1. unsupported (110) nanosheet comprising 8 cationic layers of m-HfO₂ (P21/c), 1×2 in-plane supercell, unpassivated: r2SCAN+rVV10 (remark: not checked against measurements) surface stress f along the 5.25 Å cell axis (f > 0 for tension) -2.44 N/m, in-plane surface stress normal to the 5.25 Å lattice vector (positive = tensile) 1.69 N/m, shear surface stress abs(f12) (axis 1 along the 5.25 Å lattice vector) 0.24 N/m
2. rock-salt MgO with 1 Be for Mg in 16 formula units, (001) film clamped to the lattice of TiN, space group Cm, pseudocubic axes a ≤ b: r2SCAN+rVV10 (remark: this method missed its lab check; r2SCAN+rVV10 missed a lab check of how strain shifts anatase's soft mode) soft-mode frequency (E ∥ a) 402 1/cm, soft-mode frequency ωs in the b direction 402 1/cm, frequency of the soft mode polarized along c 416 1/cm, soft-mode fraction of the ionic dielectric constant along a 0.20, ratio of the soft-mode dielectric strength to the ionic permittivity along b 0.20, relative weight of the soft mode in the phonon part of the permittivity (E ∥ c) 0.12
3. amorphous InGaZnO4 with 6.9 OH per nm², surface O atom (bonded to Ga, and to Si of the adsorbate; 1.0 Å below the adsorbate-free surface's top heavy atom) beside reacted SiCl4 (split into Cl3Si (on O) and Cl (on Ga)), coverage 0.86 per nm²: r2SCAN ΔSCF on r2SCAN+rVV10 geometries (remark: its lab check passed, but had no case like this; one small patch, and a learned potential made the glass; the surface is metastable, as it has a lower form; other products may be lower) O 1s binding energy (referenced to the vacuum level of the adsorbate-free surface, calibrated to one measured line) 536.30 eV, ΔEB(O 1s) relative to the substrate line 1.75 eV, initial-state component of the O 1s binding energy shift with respect to the substrate line 0.85 eV, O 1s final-state shift vs. the substrate line 0.90 eV
4. gaseous CH2FCN, name: fluoroacetonitrile: ωB97M-V//ωB97X-D3(BJ) (remark: unsure, as CCSD(T) disagrees) ionization energy without geometry relaxation 12.71 eV
5. β-Si3N4(0001) with 6.0 NH2 and 6.0 NH per nm², band of the rock of CH3 bonded to N (the highest in wavenumber of 4 such; 2 modes per cell) at the reacting site after the step N-H* + HfCp(NMe2)3 → N-Hf(C5H5)(NMe2)2* + HNMe2, 1.5 nm² cell: GGA-PBEsol (remark: not checked against measurements; the product may have lower forms) infrared intensity per cell for polarization perpendicular to the surface 2.5 km/mol
6. amorphous SiO2 with 4.1 OH per nm², reaction O-H* + TaCl5 → O-TaCl4* + HCl at a full inhibitor layer of (dimethylamino)trimethylsilane (bound by SiMe3(NMe2) + H* → SiC3H9* + C2H7N; 2.8 per nm²), less one molecule per cell,, 1.45 nm² cell, gas at 10 Pa: transition-state theory on ωB97M-V//r2SCAN+rVV10 (remark: not checked against measurements; one patch of a glass that a learned potential made; the slab has a lower form; with estimated vibrations) Arrhenius activation energy Ea with the adsorbed state as initial state, T = 400 °C 0.94 eV, log10 of the rate constant from the adsorbed state in s⁻¹ at 400 °C 6.2, lg(k_rev/s⁻¹), T = 400 °C 8.2, Arrhenius desorption energy E_des of the gaseous product, T = 400 °C 0.25 eV, log10(k_des/s⁻¹) of the gaseous product at 400 °C 12.3, log10 of the fraction of impinging molecules that react at 400 °C -4.2
7. 4H-SiC, substitutional germanium impurity at the silicon site, 4H phase, neutral defect on the Si h site: PBEsol (partly with r2SCAN force constants) + T-matrix (remark: not checked against measurements) frequency of resonant phonon scattering 6.0 THz
8. AlFI₂* → AlFI* + I* step on the Al-terminated γ-TiAl(110) slab: r2SCAN+rVV10//rev-vdW-DF2 (remark: this method puts whole depositions too far uphill; the slab's lower magnetic state isn't used) reaction energy at infinite separation of the adsorbed species 0.20 eV
9. dissociation of adsorbed Cp into adsorbed cyclo[CCHCHCHCH] and an adsorbed H atom on Ru(10-15): RPBE//rev-vdW-DF2 (remark: not checked against measurements) reaction energy at infinite separation of the adsorbed species -0.02 eV
10. PtAl₂ (space group Fm-3m, no. 225), aluminum antisite on the platinum site: r²SCAN ΔV_rel, 96-site supercell 5.0 Å3, net atomic charge of antisite Al from Bader analysis -1.90 e
11. Rh (space group Fm-3m, no. 225), uniaxial tension along [100] superimposed on a constant hydrostatic tensile stress of 2 GPa, other stress components relaxed, stress and strain relative to the hydrostatic state: r²SCAN (remark: run without spin, though a magnetic state lies lower at the highest stress; past the first instability in r2SCAN) lowest normal-mode frequency of a small supercell at tensile strain ε = 12.5% (centre-of-mass translations omitted, negative for an unstable mode) -2.13 THz, lowest normal-mode frequency of a small supercell at tensile strain ε = 15% (centre-of-mass translations omitted, negative for an unstable mode) -3.04 THz, lowest normal-mode frequency of a small supercell at tensile strain ε = 22.5% (centre-of-mass translations omitted, negative for an unstable mode) -3.94 THz
12. gas-phase reaction TaCl4(O2CH) → TaCl4 + O2CH: a collision-limit estimate on PBE0-D3(BJ) (remark: not checked against measurements) log10 of an upper bound on the high-pressure rate constant in s⁻¹ at 200 °C -22.2, log10 of an upper bound on the high-pressure rate constant in s⁻¹ at 300 °C -14.9, log10 of an upper bound on the high-pressure rate constant in s⁻¹ at 400 °C -9.8
13. 4-atom Cu cluster on the clean buckled-dimer Si(100)-p(2×2) surface, minimum-energy configuration found, non-reacted with the surface: r2SCAN+rVV10 (remark: this method missed its lab check; may include a change of the surface itself; an atom lies within the surface) binding energy of one atom to the rest of the adsorbed cluster, relative to an isolated adatom (positive if bound) 0.49 eV
14. V_O + N near the interface of a-SiO₂ on a-InGaZnO₄ (model 2), a-SiO₂ side of interface 1, d = 0.4 Å: HSE06 (remark: one site in one model; this method missed its lab check) isotropic HFCC (14N) of the atom with the largest spin population, charge state 0 30.0 MHz
15. an isolated pair of neutral Cu and Ta atoms, lowest electronic state found, head-on collision, by centre-of-mass energy: scalar-relativistic ωB97M-V (remark: not checked against measurements) distance of closest approach at 300 eV 0.857 Å, distance of closest approach at 1000 eV 0.648 Å, distance of closest approach at 3000 eV 0.4737 Å
16. 180° ferroelectric domain wall parallel to (010) in the polar orthorhombic (Pca2_1) phase of ZrO₂, with the tetragonal pattern reversed and the polar layers in register, which is locally Pbca, strained across the polar axis by 0% along a and -1.5% along b: HSE06 on r2SCAN+rVV10 geometries (remark: not checked against measurements) computed energy band gap (of a single domain, on the supercell's k-mesh) 5.50 eV, computed energy band gap (with the walls, on the supercell's k-mesh) 5.46 eV, VBM shift relative to a single domain -0.01 eV, conduction band minimum relative to that of a single domain -0.05 eV
17. amorphous ternary oxide containing indium and gallium in a mole ratio of 1 to 5, O atom (neighbours Ga at 1.78 Å (which has 3 O), Ga at 1.91 Å (4 O), Ga at 2.11 Å (5 O); 2.77 Å from the defect) at an O vacancy holding two H (charge +1; as H2; the missing O was bonded to 1 In and 2 Ga; nearest metals Ga at 1.9 Å, Ga at 2.2 Å, In at 2.4 Å, Ga at 3.3 Å and Ga at 3.6 Å): HSE06 on r2SCAN geometries (remark: not checked against measurements; a learned potential made the glass; this form is never the stable one in HSE06) ¹⁷O isotropic hyperfine coupling constant -15.6 MHz, principal ¹⁷O hyperfine coupling constant of smallest magnitude -9.7 MHz, principal ¹⁷O HFCC (middle in magnitude) -9.9 MHz, largest-magnitude principal value of the ¹⁷O hyperfine tensor -27.2 MHz
18. SiO2 on the polar faces of 4H-SiC, O atom (bonded to 2 Si at 1.59 to 1.63 Å with an angle of 127°; 1.6 Å from the defect's centre; 2.8 Å into the amorphous SiO2 from the interface at the Si face (0001) of 4H-SiC) at a Si dangling bond (backed by three O) (charge +1; 4.3 Å into the amorphous SiO2 from the interface at the Si face (0001) of 4H-SiC) in a stack: PBEsol ΔSCF on HSE06 geometries (remark: atoms' shifts narrowly missed their lab check; one small model of the interface) oxygen 1s binding energy minus its average over the interior of the amorphous SiO₂ lacking the defect 1.25 eV, initial-state component of the O 1s binding-energy shift, referenced to the average peak position inside the pristine a-SiO₂ 1.42 eV, O 1s CLS, screening part (ref. mean line inside defect-free a-SiO₂) -0.17 eV
19. TiN(111) capped by 1 ML O in the next-layer N positions, with one in three O bearing H, reaction O-[C5H13O2Si]* + MoCl5 → O-MoCl4* + [C5H13O2Si]Cl at a full inhibitor layer of trimethoxy(propyl)silane (bound by Si(nPr)(OMe)3 + H* → SiC5H13O2* + CH4O; 1.8 per nm²), cell footprint 1.62 nm²: r2SCAN+rVV10 (remark: not checked against measurements) ETS relative to the separated reactants 0.34 eV, adsorbed-product state energy with respect to the isolated reactants -1.04 eV, ΔE_rxn (separated reactants → separated products) -0.64 eV
20. gaseous Sn(hmds)2⁻, doublet, anion of: bis(bis(trimethylsilyl)amido)tin: ωB97X-D3(BJ) center–ligand internuclear distance R(Sn–N) 2.186 Å, N-Sn-N bond angle 97 °
21. strontium–tungsten neutral-atom pair in isolation, putative electronic ground state: scalar-relativistic r2SCAN highest occupied orbital eigenvalue εH at 1.4 Å -3.57 eV, highest occupied orbital eigenvalue εH at 1.5 Å -3.71 eV, highest occupied orbital eigenvalue εH at 1.6 Å -3.56 eV, highest occupied orbital eigenvalue εH at 1.8 Å -3.29 eV, highest occupied orbital eigenvalue εH at 2 Å -3.34 eV, highest occupied orbital eigenvalue εH at 2.2 Å -3.01 eV
22. polar o-phase of HfO₂ (space group Pca2_1) doped with Mo at 6.25% of cation sites and charge-balanced by vacancies on 3.12% of cation sites, fully relaxed, one Hf₂₉Mo₂O₆₄ SQS, uniform shift-across (SA) switching path through Pbcm, O passing through the cation planes: r2SCAN+rVV10 transition-state volume per cation 32.25 Å3, computed energy band gap (at the transition state) 1.94 eV
23. CH2CHCCH adsorbed on Si-terminated IrSi(011) (axes b < a < c): r2SCAN+rVV10//rev-vdW-DF2 (remark: the same calculation in rev-vdW-DF2 missed its lab check on binding energies) free energy of adsorption with harmonic vibrational contributions at 200 °C and 10 Pa -1.71 eV, free energy of adsorption with harmonic vibrational contributions at 300 °C and 10 Pa -1.40 eV, free energy of adsorption with harmonic vibrational contributions at 400 °C and 10 Pa -1.09 eV
24. clean Si(001)-2x1 with its in-plane lattice constant changed by +3.0%, reaction As (adatom) + Si (top layer) → As (top layer) + Si (adatom) (an adatom's exchange into the top layer), cell cross-section 2.51 nm² parallel to the surface: RPBE//r2SCAN+rVV10 (remark: not checked against measurements; a bare dimer is flat rather than buckled in some state; a structure isn't fully relaxed; its electronic state is in doubt; on this stretched face a flat dimer may be lower) forward activation energy 1.18 eV, ΔE‡_rev 1.36 eV
25. SiBrCl3 adsorbed on Si-terminated TaSi2(10-12): rev-vdW-DF2 (remark: this method missed its lab check on binding energies) free energy of adsorption with harmonic vibrational contributions at 200 °C and 10 Pa 0.82 eV, free energy of adsorption with harmonic vibrational contributions at 300 °C and 10 Pa 1.06 eV, free energy of adsorption with harmonic vibrational contributions at 400 °C and 10 Pa 1.31 eV
26. gas-phase dissociation MoCp(CO)3 → MoCp(CO)2 + CO: ωB97M-V//ωB97X-D3(BJ) (remark: not checked against measurements) D_0 1.93 eV
27. substitutional tin (Sn_Zn) with additional hydrogen near the a-Al₂O₃/a-InGaZn₄O₇ heterointerface, a-InGaZn₄O₇ side of interface 1, d = 2.3 Å: TASK (remark: one site in one model; one charge is only metastable; the glass itself may hold the carrier; the same calculation in HSE06 missed its lab check) ε(+3/+2) − E_VBM, a-InGaZn₄O₇ 2.65 eV
28. gas-phase conversion of BCl₃ to BCl₂OOH via protonolysis by H₂O₂ with release of HCl: ωB97M-V//ωB97X-D3(BJ) (remark: this method missed its lab check on activation energies) enthalpy of the singlet transition state relative to the separated reactants at 298 K 48.0 kJ mol⁻¹
29. a-In–Ga–Zn–O with cation ratio In:Ga:Zn = 1:1:4, In atom (bonded to 4 O at 2.01 to 2.10 Å), melt-quench model no. 1, without defects: LAK on r2SCAN geometries (remark: such values missed their lab check, which had only other elements; a learned potential made the glass) C_Q(¹¹⁵In) -141 MHz
30. the aqueous equilibrium [Al(H2O)6]³⁺ + C2O4²⁻ ⇌ [Al(C2O4)(H2O)4]⁺ + 2 H2O, ligand, in any protonation state: oxalate: r2SCAN-D4/SMD//B3LYP-D4 with 12 explicit outer waters (remark: the same calculation in ωB97M-V/SMD missed its lab check; the method's mean absolute error on like measurements is 1.9 log units) decadic logarithm of the complexation constant at 25 °C 12.4
31. cubic AlAs, iron interstitial, neutral defect with 2 unpaired electrons: PBEsol (partly with r2SCAN force constants) + T-matrix and Boltzmann transport (remark: the same calculation in r2SCAN missed its lab check; leaves out scattering by the defect's spin or reorientation) defect density threshold for 10% suppression of κph at room temperature 9.7e+18 cm⁻³, defect density threshold for 50% suppression of κph at room temperature 1.3e+20 cm⁻³
32. reaction MoO2Cl2* + SiCl3* → MoO2Cl* + SiCl4* on Mo/Si-terminated tetragonal MoSi2(110): r2SCAN+rVV10//rev-vdW-DF2 (remark: this method puts whole depositions too far uphill) reaction energy at infinite separation of the adsorbed species 0.62 eV